Computed values

DFT-PBEsol run on InAu2Sc3 [No. 123] finished: bulk modulus = 98 GPa
DFT-HSE06 run on Ca5B3O9F [No. 8], shear strain of +4.5% between the [100] and [010] directions finished: computed band-gap energy = 6.03 eV
r²SCAN+D3(BJ) run on Mg3SiS2F6 [P-3m1] finished: reciprocal of the direction-averaged inverse hole effective mass = 0.994 m_e
DFT-r2SCAN run on half-Heusler SnNiTi finished: Voigt–Reuss–Hill shear modulus = 76.28 GPa, Young's modulus (Voigt–Reuss–Hill average) = 193.0 GPa, elastic stiffness constant C11 = 245.3 GPa, elastic stiffness constant C12 = 82.76 GPa, elastic stiffness constant C44 = 73.13 GPa [experimental value: shear modulus 67.5 GPa (half-Heusler, isotropic polycrystal, printed as c44, RUS), Young's modulus 171.6 GPa (half-Heusler, polycrystal, hot-pressed, RUS)]